Task: estimate the DFT-LDA result for Lu-doped zinc-blende GaN (25% of cations replaced) (stress-free, Ga36Lu12N48 SQS supercell, one configuration) (remark: not checked against measurements).
Answer: cell parameter a 4.600 Å

Q: What does PBE0-D3(BJ) give for gaseous Zr(OMe)3(OSiMe3)?
A: The shortest Zr–O bond distance between the central atom and a ligand is 1.923 Å, the d_max(Zr-O), center to ligand is 1.947 Å, the IAO atomic charge at the Zr center is 1.63 e and the Bader partial charge on the Zr centre is 2.65 e.

Q: What does ωB97M-V/C-PCM//B3LYP-D4 give for the aqueous cleavage of the Si-O bond of SiH3-OH by HF2⁻ (3 further explicit waters, etchant at 1 mol/L, associative path) (remark: this method missed its lab check)?
A: The free energy of the pre-reaction complex with respect to the isolated reactants at 25 °C is 17.6 kJ/mol, the relative Gibbs free energy of TS1 (Si-F bond forming and 2 H transfers, 25 °C, separated reactants set to zero) is 57.3 kJ/mol, the ΔG of the first intermediate (adduct) vs. separated reactants at 25 °C is 22.3 kJ/mol, the Gibbs free energy of TS2 (2 H transfers) relative to the separated reactants at 25 °C is 38.4 kJ/mol, the Gibbs free energy change from the separated reactants to the second intermediate, an adduct, at 25 °C is 14.5 kJ/mol and the Gibbs energy ΔG of the post-reactive complex relative to the reactants at infinite separation (25 °C) is -7.4 kJ/mol.

Task: estimate the ωB97M(2) with measured sublimation enthalpies and rev-vdW-DF2's formation energy of the solid result for the reaction Ni(dmap)2(g) + 6 SiH2Cl2(g) → NiSi2(s) + 2 CH3N(CH3)CH2C(CH3)O(g) + 4 SiHCl3(g) + 5 H2(g) (dmap: 1-dimethylamino-2-propoxide) (remark: the same calculation in ωB97M-V missed its lab check).
Answer: enthalpy change of the reaction at 298 K 0.06 eV